At the DFT-PBE level, TiSiO4 (space group C2/m) shows a calculated smallest direct gap of 2.682 eV.
At the DFT-PBEsol level, a (100) slab of K2NiF4-type Ba2ZrS4 (9.9 Å film) shows an electron affinity of 3.33 eV.
At the DFT-PBE level, a (110) slab of NiCuO4 (space group Imma) (4.0 Å film) (remark: doubtful) shows a density of states within about 0.2 eV of the Fermi level of 0.471 states/eV per atom and a spin polarisation near the Fermi level of -64.07 %.
At the DFT-PBE level, Mg3Zn2O5 (space group C2/m) (remark: doubtful) shows a hole mass (harmonic mean over directions) of 1.536 m_e.
At the HSE06@PBE level, Bi2O2S (space group I4/mmm) shows a calculated band gap of 1.54 eV.
According to DFT-PBEsol, the neutral H_i defect in ScInN2 (space group R-3m) (under -2% of biaxial strain in the (0001) plane ({111} on the underlying cubic axes), 28-atom cell, from the pure elements) has a formation energy of 2.04 eV.
At the DFT-PBE level, Ag2ClBr (space group R-3m) shows a volume of 23.4 Å³/atom.
According to DFT (LDA), the neutral P_i defect in GaAl5P3As3 (space group P3m1) (48-atom cell, from the pure elements) (remark: doubtful: it includes the strain energy of another functional's geometry) has a formation energy of 2.90 eV.
According to PET-OMAD-S (machine-learned potential), W3GeSi5 (space group Fmm2) has a volume of 13.6 Å³/atom.
At the rVV10 level, a sheet of AlB3P4 (space group C2/m) (2 layers) shows an electron affinity of 4.98 eV.
According to DFT-PBEsol, the Cd_Sn defect in Ti2Ga2SnGe (space group P4mm) (1 in 4) has a density of states within about 0.4 eV of the Fermi level of 0.631 states/eV per atom.
According to HSE06@PBE, an isolated sheet of 1T-SnSSe (2 layers) (remark: doubtful) has an electron affinity of 5.37 eV.
According to DFT-PBEsol, the In_Sn defect (next to 3 Ge and 1 Si) in Sn2SiGe3 (space group P3m1) (1 in 8) has a substitution energy of 0.32 eV.
According to DFT (LDA), the (11-20) surface of SnC (space group P3m1) (7.1 Å film) has a work function of 4.52 eV.
At the DFT-r2SCAN level, NiAl2O4 (space group Fddd) shows a largest spin moment on one atom of 1.583 μB.
According to PW91, a (110) slab of WGeSi (space group I4mm) (9.2 Å film) (remark: doubtful: it includes the strain energy of another functional's geometry) has a surface energy of 1.86 J/m2.